WVS4 (space group P-6m2), neutral W vacancy, 24-atom cell / PBE+D3(BJ) / D(E) averaged from about 0.4 eV below to about 0.4 eV above E_F 0.590 states/eV per atom / spin polarisation in the vicinity of the Fermi level -6.22 % / total magnetic moment per cell 2.889 μB / largest local magnetic moment (spin contribution) 0.662 μB
WMo3S5Se3 (space group Cm, monoclinic), rhenium replacing molybdenum (site 1 of 3), 1/6 substitution / PBE (remark: doubtful: it includes the strain energy of another functional's geometry) / ΔE_sub 1.84 eV
zinc-blende GaP (space group F-43m), Te substituting for P, 1 in 16 / MACE-MPA-0 (machine-learned potential) / ΔE_sub 0.41 eV
TiMoN2 (space group C2/m, monoclinic) / PBEsol / unit-cell edge length a 9.812 Å / b lattice parameter 5.657 Å / c-axis lattice parameter 5.537 Å